We ran rev-vdW-DF2 on tungsten tin sulfide (WSn2S6) in C2/m, #12 (on the lattice of WV2S6) and found that its calculated E_g is 0.0 eV.
When the Ca-Li-Ga-Al compound Ca2LiGa3Al4 in P-4m2, #115 (on the lattice of Ca2CuGa3Al4) is calculated with HSE06, the bulk elastic modulus is 64 GPa.
When barium ruthenium oxide (Ba2Ru3O8) in C2/m, #12 (-2.4% biaxial strain in the (001) plane) is calculated with r2SCAN, the mean density of states in a window of roughly ±0.4 eV centred on E_F is 0.605 states/eV per atom, the energy difference ΔE with respect to the unstrained lattice is 5.821 meV atom⁻¹ and the half-trace of the in-plane stress tensor (compression negative) is -2.283 GPa.
When YZrNO2 in I2_12_12_1, #24 (at 4 GPa) is calculated with PBEsol, the conduction-band effective mass is 0.54 m₀.
When Mg5ZnS4Te2 in P3m1 is calculated with PBEsol, the lowest zone-centre optic mode frequency (negative when imaginary) is 21.08 cm^-1.
When magnesium cadmium tin telluride (MgCd2Sn2Te5) in R-3m, #166 is calculated with PBEsol, the formation energy is -0.4 eV per atom.
When GeTe2 in P2_1/c, #14 is calculated with r²SCAN+D3(BJ), the ρ is 5.448 g/cm^3, the mean NN distance is 2.600 Å, the lattice parameter along the a axis is 7.264 Å, the b-axis lattice constant is 8.354 Å, the cell parameter along the c axis is 6.962 Å and the conventional unit cell angle β is 108.9 deg.
We ran OFR2 on the Sr-Ir-In compound SrIrIn2 in Cmcm, #63 and found that its formation energy is -0.5 eV per atom.
We ran HSE06 on Ag2CdSnSTe3 in Cc and found that its formation energy is -0.3 eV per atom.
When CrRh2Se4 in C2/m (spins parallel) is calculated with HSE06, the max. atomic spin moment m_s is 3.376 μB.
When sodium tantalum fluoride (Na3TaF8) in C2/c, #15 (-2% biaxial strain in the (100) plane) is calculated with HSE06, the calculated E_g is 7.2 eV.
When the Ta-Co-Ni-Al compound Ta3Co7NiAl in P3m1, #156 is calculated with HSE06, the net spin moment is 1.2 μ_B/atom.